DFT (r2SCAN) predicts that hexagonal Hg$_4$In$_2$O$_7$ [P6$_3$/mmc, No. 194] has a magnetic moment per atom of 0.00 μB/atom. r²SCAN+rVV10 gives monoclinic Hg$_3$HfTe$_2$Cl$_6$ [P2$_1$/c, No. 14] a magnetic moment per atom of 0.00 μB/atom. r²SCAN+rVV10 gives SrZrO3 [Cmcm] a magnetic moment per atom of 0.00 μB/atom. DFT (r2SCAN) gives double perovskite Sr$_2$EuSbO$_6$ a magnetic moment per atom of 0.60 μB/atom. DFT (r2SCAN) gives orthorhombic Cr$_2$SiB$_2$ [Cmmm, No. 65] a magnetic moment per atom of 0.00 μB/atom. DFT (r2SCAN) predicts that tetragonal Hf$_3$Sn [I4/mmm, No. 139] has a magnetic moment per atom of 0.00 μB/atom. DFT (r2SCAN) predicts that rhombohedral PaSc$_3$Ru$_3$ [R3m, No. 160] has a magnetic moment per atom of 0.00 μB/atom. DFT (r2SCAN) predicts that orthorhombic NdThCo$_4$ [Pmmm, No. 47] (remark: 4f moments left out) has a magnetic moment per atom of 0.00 μB/atom. DFT (r2SCAN) predicts that monoclinic Mo$_2$SbAs$_3$O$_{12}$ [Pm, No. 6] has a magnetic moment per atom of 0.00 μB/atom. DFT (r2SCAN) predicts that tetragonal CaPd$_2$Au$_4$ [I4/mmm, No. 139] has a magnetic moment per atom of 0.00 μB/atom. DFT (r2SCAN) gives monoclinic RuSb$_4$ [C2/m, No. 12] a magnetic moment per atom of 0.00 μB/atom. DFT (r2SCAN) gives beta-manganese dioxide a magnetic moment per atom of 0.00 μB/atom.